Relaxed structures from a DFT study of CH3O adsorbed on Mo(321) precovered with 9.0 CO per nm²

They can include metastable forms and reference structures, such as a clean host or a free molecule. Learned potentials proposed many of the starting structures, and made any amorphous part.

A slab (C11H3Mo66O11), relaxed in rev-vdW-DF2 with the first 30 atoms held:
91
Lattice="9.9571 0 0 -1.9914 11.1768 0 0 0 25" pbc="T T F"
Mo 0 0 6
Mo 7.966 1.863 6
Mo 5.974 3.726 6
Mo 3.983 5.588 6
Mo 1.991 7.451 6
Mo 0 9.314 6
Mo 2.987 0.532 6.841
Mo 0.996 2.395 6.841
Mo 8.961 4.258 6.841
Mo 6.97 6.121 6.841
Mo 4.978 7.983 6.841
Mo 2.987 9.846 6.841
Mo 5.974 1.065 7.683
Mo 3.983 2.927 7.683
Mo 1.991 4.79 7.683
Mo 0 6.653 7.683
Mo 7.966 8.516 7.683
Mo 5.974 10.379 7.683
Mo 8.961 1.597 8.525
Mo 6.97 3.46 8.525
Mo 4.978 5.322 8.525
Mo 2.987 7.185 8.525
Mo 0.996 9.048 8.525
Mo -0.996 10.911 8.525
Mo 3.983 0.266 9.366
Mo 1.991 2.129 9.366
Mo 0 3.992 9.366
Mo 7.966 5.854 9.366
Mo 5.974 7.717 9.366
Mo 3.983 9.58 9.366
Mo 6.976 0.785 10.187
Mo 4.999 2.661 10.191
Mo 3.006 4.498 10.175
Mo 0.998 6.394 10.194
Mo -1.001 8.268 10.201
Mo 6.955 10.114 10.198
Mo 0.011 10.622 11.007
Mo 0.032 1.32 11.068
Mo 8.001 3.181 11.091
Mo 6.006 5.051 11.066
Mo 4.03 6.906 11.06
Mo 2.03 8.784 11.075
Mo 2.974 1.82 11.926
Mo 1.002 3.737 11.884
Mo -0.975 5.603 11.874
Mo 7.026 7.418 11.908
Mo 5.006 9.294 11.917
Mo 3.011 11.172 11.88
Mo 2.054 6.052 12.647
Mo 5.961 2.302 12.711
Mo 4.017 4.192 12.688
Mo 0.03 7.941 12.714
Mo 7.981 9.854 12.724
Mo 8.005 0.502 12.828
Mo 1.028 1.125 13.497
Mo 9.004 2.975 13.481
Mo 2.886 8.505 13.541
Mo 0.934 10.377 13.644
Mo 7.017 4.771 13.706
Mo 4.948 6.634 13.665
Mo 5.895 9.034 14.293
Mo 1.933 3.532 14.4
Mo 0.029 5.448 14.389
C 1.363 7.257 14.397
C -0.748 9.376 14.445
Mo 3.854 10.854 14.426
Mo 4.087 1.749 14.456
C 3.589 5.168 14.535
Mo 7.901 7.53 14.503
C 5.803 3.324 14.62
C 8.206 1.148 14.717
C 1.787 10.852 15.331
C 7.146 5.666 15.452
C 4.422 7.267 15.503
O 1.002 6.915 15.582
O -1.095 8.957 15.626
C 1.671 2.058 15.743
O 5.227 3.047 15.702
O 3.107 4.879 15.653
O 8.289 1.51 15.846
O 5.092 10.04 15.854
C -0.17 4.315 16.079
O 4.509 0.298 16.162
O 7.335 6.369 16.423
O 1.42 1.303 16.612
O 4.088 7.396 16.613
O -0.336 3.893 17.145
C 5.319 10.203 17.266
H 6.397 10.335 17.436
H 4.775 11.091 17.612
H 4.955 9.305 17.784

A slab (C11H3Mo66O11), relaxed in rev-vdW-DF2 with the first 30 atoms held:
91
Lattice="9.9571 0 0 -1.9914 11.1768 0 0 0 25" pbc="T T F"
Mo 0 0 6
Mo 7.966 1.863 6
Mo 5.974 3.726 6
Mo 3.983 5.588 6
Mo 1.991 7.451 6
Mo 0 9.314 6
Mo 2.987 0.532 6.841
Mo 0.996 2.395 6.841
Mo 8.961 4.258 6.841
Mo 6.97 6.121 6.841
Mo 4.978 7.983 6.841
Mo 2.987 9.846 6.841
Mo 5.974 1.065 7.683
Mo 3.983 2.927 7.683
Mo 1.991 4.79 7.683
Mo 0 6.653 7.683
Mo 7.966 8.516 7.683
Mo 5.974 10.379 7.683
Mo 8.961 1.597 8.525
Mo 6.97 3.46 8.525
Mo 4.978 5.322 8.525
Mo 2.987 7.185 8.525
Mo 0.996 9.048 8.525
Mo -0.996 10.911 8.525
Mo 3.983 0.266 9.366
Mo 1.991 2.129 9.366
Mo 0 3.992 9.366
Mo 7.966 5.854 9.366
Mo 5.974 7.717 9.366
Mo 3.983 9.58 9.366
Mo 6.993 0.788 10.197
Mo 4.996 2.627 10.195
Mo 2.987 4.523 10.186
Mo 0.981 6.4 10.197
Mo -1.003 8.257 10.196
Mo 6.987 10.104 10.2
Mo 8.014 3.178 11.034
Mo 1.997 8.766 11.03
Mo 0.043 1.318 11.096
Mo 6.03 5.036 11.061
Mo 4.023 6.911 11.068
Mo 0.028 10.633 11.051
Mo 7.005 7.435 11.835
Mo 2.993 1.848 11.907
Mo 1.02 3.738 11.879
Mo -0.946 5.585 11.924
Mo 5.023 9.292 11.903
Mo 2.982 11.105 11.941
Mo 4.066 4.208 12.646
Mo 7.979 0.451 12.706
Mo 5.996 2.287 12.695
Mo 2.022 6.06 12.693
Mo 0.056 8.01 12.743
Mo 8.044 9.798 12.835
Mo 1.052 1.078 13.493
Mo 6.916 4.667 13.555
Mo 4.922 6.595 13.551
Mo 2.977 8.458 13.641
Mo 1.114 10.438 13.607
Mo 8.977 2.9 13.679
Mo 3.987 1.756 14.314
Mo 5.885 9.009 14.294
Mo 2.005 3.59 14.36
C 3.287 5.428 14.372
Mo 7.736 7.078 14.357
C 1.256 7.484 14.443
Mo -0.068 5.649 14.512
Mo 4.074 11.041 14.492
C 7.68 1.486 14.599
C 5.5 3.498 14.55
C 7.936 10.537 14.722
C 3.915 8.908 15.293
C 9.103 3.785 15.437
O 2.011 11.168 15.475
O 2.971 5.056 15.558
O 0.984 7.009 15.621
O 7.118 1.259 15.703
O 5.025 3.131 15.652
C 6.473 6.217 15.69
O -1.957 11.012 15.813
C 1.819 2.405 15.994
C 8.349 8.003 16.068
O 4.649 9.542 16.126
O -0.685 4.467 16.423
O 5.864 5.865 16.628
C 1.699 10.75 16.833
H 2.012 9.703 16.95
O 1.742 1.922 17.048
H 0.619 10.839 16.996
O -1.294 8.465 17.078
H 4.237 0.221 17.532

A slab (C11H3Mo66O11), relaxed in rev-vdW-DF2 with the first 30 atoms held:
91
Lattice="9.9571 0 0 -1.9914 11.1768 0 0 0 25" pbc="T T F"
Mo 0 0 6
Mo 7.966 1.863 6
Mo 5.974 3.726 6
Mo 3.983 5.588 6
Mo 1.991 7.451 6
Mo 0 9.314 6
Mo 2.987 0.532 6.841
Mo 0.996 2.395 6.841
Mo 8.961 4.258 6.841
Mo 6.97 6.121 6.841
Mo 4.978 7.983 6.841
Mo 2.987 9.846 6.841
Mo 5.974 1.065 7.683
Mo 3.983 2.927 7.683
Mo 1.991 4.79 7.683
Mo 0 6.653 7.683
Mo 7.966 8.516 7.683
Mo 5.974 10.379 7.683
Mo 8.961 1.597 8.525
Mo 6.97 3.46 8.525
Mo 4.978 5.322 8.525
Mo 2.987 7.185 8.525
Mo 0.996 9.048 8.525
Mo -0.996 10.911 8.525
Mo 3.983 0.266 9.366
Mo 1.991 2.129 9.366
Mo 0 3.992 9.366
Mo 7.966 5.854 9.366
Mo 5.974 7.717 9.366
Mo 3.983 9.58 9.366
Mo 6.992 0.79 10.194
Mo 4.998 2.624 10.202
Mo 2.993 4.514 10.194
Mo 0.984 6.397 10.193
Mo -1.008 8.257 10.2
Mo 6.976 10.111 10.195
Mo 7.998 3.178 11.028
Mo 1.996 8.775 11.024
Mo 0.01 10.638 11.02
Mo 0.04 1.322 11.098
Mo 6.031 5.041 11.059
Mo 4.027 6.9 11.074
Mo 7.002 7.451 11.833
Mo 2.995 1.81 11.926
Mo 1.022 3.728 11.88
Mo -0.948 5.586 11.92
Mo 5.013 9.292 11.908
Mo 3.006 11.126 11.939
Mo 7.984 0.458 12.69
Mo 6.006 2.297 12.723
Mo 4.039 4.152 12.676
Mo 2.024 6.086 12.679
Mo 0.041 8 12.73
Mo 8.039 9.839 12.859
Mo 1.124 1.088 13.573
Mo 8.988 2.926 13.645
Mo 6.918 4.692 13.551
Mo 4.906 6.573 13.556
Mo 2.971 8.464 13.646
Mo 1.074 10.382 13.564
Mo 2.014 3.65 14.236
Mo 5.865 9.002 14.276
C 3.317 5.404 14.406
Mo 7.736 7.077 14.357
C 1.263 7.431 14.417
Mo 3.991 1.779 14.511
Mo -0.063 5.643 14.511
C 7.752 1.454 14.554
C 5.579 3.486 14.6
Mo 3.933 11.065 14.585
C 7.851 10.503 14.785
C 3.922 8.884 15.309
C 1.776 10.896 15.31
C 9.182 3.746 15.421
O 1.999 1.969 15.483
O 2.95 5.027 15.576
O 1.005 6.988 15.61
O 7.233 1.175 15.662
O 5.031 3.227 15.697
C 6.435 6.278 15.692
O 7.787 10.821 15.927
C 8.394 7.926 16.101
O 4.699 9.489 16.121
O 4.452 0.342 16.195
O -0.58 4.408 16.419
O 5.826 5.936 16.634
C 1.723 1.838 16.903
H 0.657 2.035 17.071
O -1.258 8.334 17.134
H 1.965 0.815 17.215
H 2.343 2.568 17.442

A slab (C11H3Mo66O11), relaxed in rev-vdW-DF2 with the first 30 atoms held:
91
Lattice="9.9571 0 0 -1.9914 11.1768 0 0 0 25" pbc="T T F"
Mo 0 0 6
Mo 7.966 1.863 6
Mo 5.974 3.726 6
Mo 3.983 5.588 6
Mo 1.991 7.451 6
Mo 0 9.314 6
Mo 2.987 0.532 6.841
Mo 0.996 2.395 6.841
Mo 8.961 4.258 6.841
Mo 6.97 6.121 6.841
Mo 4.978 7.983 6.841
Mo 2.987 9.846 6.841
Mo 5.974 1.065 7.683
Mo 3.983 2.927 7.683
Mo 1.991 4.79 7.683
Mo 0 6.653 7.683
Mo 7.966 8.516 7.683
Mo 5.974 10.379 7.683
Mo 8.961 1.597 8.525
Mo 6.97 3.46 8.525
Mo 4.978 5.322 8.525
Mo 2.987 7.185 8.525
Mo 0.996 9.048 8.525
Mo -0.996 10.911 8.525
Mo 3.983 0.266 9.366
Mo 1.991 2.129 9.366
Mo 0 3.992 9.366
Mo 7.966 5.854 9.366
Mo 5.974 7.717 9.366
Mo 3.983 9.58 9.366
Mo 6.977 0.774 10.182
Mo 5.006 2.657 10.182
Mo 3.005 4.509 10.197
Mo 0.996 6.39 10.196
Mo -1.001 8.267 10.194
Mo 6.957 10.111 10.197
Mo 0.019 1.323 11.015
Mo -0.002 10.631 11.014
Mo 8.014 3.187 11.091
Mo 6.019 5.052 11.06
Mo 4.033 6.903 11.06
Mo 2.019 8.775 11.085
Mo 2.994 1.826 11.92
Mo 1.018 3.717 11.929
Mo -0.962 5.605 11.866
Mo 7.021 7.424 11.909
Mo 4.987 9.294 11.921
Mo 2.998 11.168 11.871
Mo 5.998 2.284 12.676
Mo 4.07 4.14 12.681
Mo 2.107 6.052 12.707
Mo 0.017 7.927 12.724
Mo 7.971 9.854 12.721
Mo 8.01 0.5 12.807
Mo 1.06 1.127 13.546
Mo 9.002 2.959 13.487
Mo 2.865 8.547 13.543
Mo 6.979 4.785 13.684
Mo 4.925 6.649 13.658
Mo 0.916 10.365 13.655
Mo 5.894 9.059 14.287
Mo 4.106 1.724 14.393
C 3.43 5.266 14.407
Mo -0.037 5.439 14.389
C 1.294 7.248 14.375
C -0.767 9.339 14.446
Mo 3.841 10.88 14.439
C 5.663 3.41 14.52
Mo 1.906 3.736 14.516
Mo 7.849 7.538 14.52
C 7.942 1.235 14.68
C 1.77 10.829 15.347
C 1.2 1.829 15.389
C 6.946 5.725 15.413
C 4.355 7.325 15.468
O 5.116 3.075 15.618
O 3.076 4.949 15.622
O 0.968 6.93 15.574
O -1.114 8.945 15.636
O 7.973 1.645 15.798
O 5.103 10.053 15.853
C -0.589 4.485 16.119
O 4.468 0.269 16.194
O 1.48 2.484 16.379
O 7.115 6.414 16.402
O 4.003 7.48 16.57
O 9.105 4.076 17.164
C 5.22 10.135 17.283
H 7.317 0.015 17.564
H 6.112 9.571 17.591
H 4.323 9.702 17.743

A slab (C10Mo66O10), relaxed in rev-vdW-DF2 with the first 30 atoms held:
86
Lattice="9.9571 0 0 -1.9914 11.1768 0 0 0 25" pbc="T T F"
Mo 0 0 6
Mo 7.966 1.863 6
Mo 5.974 3.726 6
Mo 3.983 5.588 6
Mo 1.991 7.451 6
Mo 0 9.314 6
Mo 2.987 0.532 6.841
Mo 0.996 2.395 6.841
Mo 8.961 4.258 6.841
Mo 6.97 6.121 6.841
Mo 4.978 7.983 6.841
Mo 2.987 9.846 6.841
Mo 5.974 1.065 7.683
Mo 3.983 2.927 7.683
Mo 1.991 4.79 7.683
Mo 0 6.653 7.683
Mo 7.966 8.516 7.683
Mo 5.974 10.379 7.683
Mo 8.961 1.597 8.525
Mo 6.97 3.46 8.525
Mo 4.978 5.322 8.525
Mo 2.987 7.185 8.525
Mo 0.996 9.048 8.525
Mo -0.996 10.911 8.525
Mo 3.983 0.266 9.366
Mo 1.991 2.129 9.366
Mo 0 3.992 9.366
Mo 7.966 5.854 9.366
Mo 5.974 7.717 9.366
Mo 3.983 9.58 9.366
Mo 6.989 0.795 10.196
Mo 4.995 2.629 10.199
Mo 2.991 4.521 10.188
Mo 0.98 6.398 10.2
Mo -1.009 8.252 10.2
Mo 6.971 10.104 10.192
Mo 8.003 3.182 11.029
Mo 1.99 8.773 11.033
Mo 0.01 10.635 11.014
Mo 0.041 1.324 11.1
Mo 6.028 5.046 11.052
Mo 4.018 6.909 11.076
Mo 6.996 7.442 11.84
Mo 3.001 1.83 11.913
Mo 1.03 3.732 11.884
Mo -0.939 5.587 11.926
Mo 5.003 9.289 11.91
Mo 2.998 11.121 11.934
Mo 7.964 0.456 12.69
Mo 5.982 2.299 12.728
Mo 4.04 4.186 12.652
Mo 2.025 6.064 12.697
Mo 0.048 7.999 12.746
Mo 8.022 9.797 12.828
Mo 1.044 1.102 13.498
Mo 6.923 4.702 13.523
Mo 4.907 6.591 13.57
Mo 1.07 10.453 13.564
Mo 9.013 2.919 13.671
Mo 2.944 8.466 13.659
Mo 2.037 3.584 14.282
Mo 5.839 9.024 14.288
C 3.324 5.432 14.409
Mo 7.74 7.088 14.364
C 1.261 7.414 14.441
C 7.709 1.472 14.549
Mo 3.968 1.887 14.495
Mo -0.09 5.656 14.527
C 5.589 3.562 14.587
Mo 3.921 11.071 14.564
C 7.93 10.57 14.699
C 3.881 8.915 15.32
C 1.704 11.015 15.319
C 9.28 3.714 15.45
O 2.922 5.008 15.553
O 0.996 6.978 15.633
O 7.197 1.193 15.658
O 5.051 3.254 15.68
C 6.461 6.278 15.716
O -1.925 11.096 15.763
C 8.36 8.043 16.07
O 4.654 9.503 16.14
O 4.387 0.455 16.187
O -0.486 4.393 16.436
O 5.849 5.929 16.651
O -1.287 8.512 17.073
